Q: What does DFT-PBEsol give for ordered Mg0.2Cd0.2Zn0.6Se (Imm2)?
A: The electron effective mass m* is 0.10 m₀.

Q: What does DFT-PBEsol give for MgMoO4 (Cmcm) (remark: doubtful)?
A: The electron effective mass m* is 3.11 m₀.

Task: estimate the DFT-PBEsol result for BiRhF6 (R-3).
Answer: electron effective mass m* 1.00 m₀

Q: What does mTASK give for MgTiRhTl (F-43m)?
A: The electron effective mass m* is 1.32 m₀.

Task: estimate the DFT-HSE06 result for Pb3Mg2S5 (R-3m).
Answer: electron effective mass m* 0.32 m₀

Q: What does DFT-r2SCAN give for Ba2C2Te (C2/m)?
A: The electron effective mass m* is 0.48 m₀.

Q: What does r2SCAN+D3(BJ) give for ordered Mg0.5Cd0.25Zn0.25S (I-42m)?
A: The electron effective mass m* is 0.24 m₀.

Task: estimate the DFT-r2SCAN result for Sr2Bi2O2S3 (C2/m).
Answer: electron effective mass m* 0.42 m₀